Simulation summary

DFT (LDA) gives a neutral Sn-on-Bi antisite (site 2 of 4) in a sheet of SnGeBi4Se4Te4 (28-atom cell) (remark: doubtful) a work function of 5.35 eV. DFT-PBEsol gives the PtNiGeSi (110) surface (Pmm2) (9.5 Å film) a work function of 4.88 eV. DFT-PBEsol gives the hexagonal Laves phase ScOs2 (10-10) surface (4.5 Å film) a work function of 3.93 eV. DFT-PBEsol predicts that the CoPdNiSi6 (100) surface (Imm2) (5.7 Å film) has a work function of 4.90 eV. DFT (r2SCAN) predicts that the Ti2CuAl (110) surface (Pmmm) (9.2 Å film) has a work function of 4.35 eV. DFT (r2SCAN) predicts that the potassium bismuth disulfide (10-10) surface (R-3m) (10.8 Å film) has a work function of 4.48 eV. DFT-PBEsol predicts that the (11-20) surface of V2STe2 (P-6m2) (5.6 Å film) has a work function of 5.04 eV. DFT (LDA) gives the (11-20) surface of Zr3NbC4 (R-3m) (6.6 Å film) a work function of 3.22 eV. DFT-PBE predicts that the TaWMo (100) surface (Fmm2) (4.8 Å film) has a work function of 3.98 eV. SCAN gives the TaV (100) surface (Cmmm) (9.6 Å film) a work function of 3.75 eV. PBE+D3(BJ) gives a two-dimensional crystal of TaSTe (R3m) (2 layers) (remark: doubtful) a work function of 4.80 eV. DFT-PBE predicts that a slab model of the (100) surface of dicopper antimonide (about 8 Å thick, with Ag for the outermost Cu) has a work function of 4.42 eV.